{"formula": "Cs₂Np₃O₁₁", "sg": "P4mm", "xc": "r²SCAN", "net spin moment [Bohr magnetons per atom]": 0.00}